Within transition-state theory on r2SCAN+rVV10, the reaction Ge-Ge + H2O → Ge-OH + H-Ge of one molecule with one Ge-Ge bond in a-GeSe (at one 2.56 Å bond picked as typical, with the attacked Ge bonded to 1 Se and 2 Ge, and the leaving Ge to 1 Se and 3 Ge at angles of 98°, 128° and 132° to the bond) (remark: not checked against measurements; a learned potential made the glass; other bonds change too; the attacked bond doesn't fully break; includes a lasting rearrangement of the glass; no tunnelling or back reaction) is found to have a log₁₀ of the pseudo-first-order rate constant per bond in s⁻¹, in equilibrium with gas at 1 bar and 400 °C of -6.4 and a log₁₀ of the pseudo-first-order rate constant per bond in s⁻¹, in equilibrium with gas at 1 bar and 900 °C of -1.3.
Within transition-state theory on r2SCAN+rVV10, the reaction Hf-O + H2S → Hf-SH + H-O of one molecule with one Hf-O bond in a-HfSiO$_4$ (at one 1.97 Å bond picked for a low product, with the attacked Hf bonded to 6 O, and the leaving O to 2 Hf at an angle of 107° to the bond) (remark: not checked against measurements; a learned potential made the glass; other bonds change too; the search is unsure in glasses with a metal; the attacked bond doesn't fully break; no tunnelling or back reaction) is found to have a log₁₀ of the pseudo-first-order rate constant per bond in s⁻¹, in equilibrium with gas at 1 bar and 400 °C of 5.3 and a log₁₀ of the pseudo-first-order rate constant per bond in s⁻¹, in equilibrium with gas at 1 bar and 900 °C of 5.0.
Within transition-state theory on r2SCAN+rVV10, the reaction Si-H + NH3 → Si-NH2 + H2 of one molecule with one Si-H bond in silicon-rich hydrogenated amorphous silicon nitride (SiN:H) with 13% H (modelled as Si52N56H16) (at one 1.48 Å bond picked for a low transition state, with the attacked Si bonded to 1 H and 3 N, and the leaving H to 1 Si) (remark: not checked against measurements; the glass is a bond-switching model; other bonds change too; rough, as the saddle's unstable mode wasn't resolved; a higher saddle may lie on the way; no tunnelling or back reaction) is found to have a log₁₀ of the pseudo-first-order rate constant per bond in s⁻¹, in equilibrium with gas at 1 bar and 400 °C of -1.3 and a log₁₀ of the pseudo-first-order rate constant per bond in s⁻¹, in equilibrium with gas at 1 bar and 900 °C of 1.3.
The reaction Si-O + NH3 → Si-NH2 + H-O of one molecule with one Si-O bond in a-ZrSiO$_4$ (at one 1.64 Å bond picked as typical, with the attacked Si bonded to 4 O, and the leaving O to 2 Si at an angle of 120° to the bond) was studied in transition-state theory on r2SCAN+rVV10 (remark: not checked against measurements; a learned potential made the glass; other bonds change too; the search is unsure in glasses with a metal; the highest of 2 saddles; no tunnelling or back reaction), where its log₁₀ of the pseudo-first-order rate constant per bond in s⁻¹, in equilibrium with gas at 1 bar and 400 °C equals -10.5 and its log₁₀ of the pseudo-first-order rate constant per bond in s⁻¹, in equilibrium with gas at 1 bar and 900 °C equals -3.9.
The reaction Sn-O + CH3OH → Sn-OCH3 + H-O of one molecule with one Sn-O bond in amorphous SnO2 (at one 2.09 Å bond picked for a low product, with the attacked Sn bonded to 6 O, and the leaving O to 3 Sn at angles of 106° and 124° to the bond) was studied in transition-state theory on r2SCAN+rVV10 (remark: not checked against measurements; a learned potential made the glass; other bonds change too; may be several orders of magnitude too high; the search is unsure in glasses with a metal; a higher saddle may lie on the way; no tunnelling or back reaction), where its log₁₀ of the pseudo-first-order rate constant per bond in s⁻¹, in equilibrium with gas at 1 bar and 25 °C equals -25.5.